DFT results

At the optB88-vdW//r2SCAN+rVV10 level, an inhibitor layer of trimethoxy(phenyl)silane (bound by SiPh(OMe)3 + H* → SiC8H11O2* + CH4O) on amorphous HfO2 surface bearing 6.7 OH groups per nm² (slab cell with a surface area of 1.19 nm²) (remark: r2SCAN+rVV10 missed its lab check on layers' densities and losses; one patch of a glass that a learned potential made; sensitive to the site) shows a maximum coverage before sites run out or added molecules gain over 1.1 eV less than the first of 2.5 molecules per nm².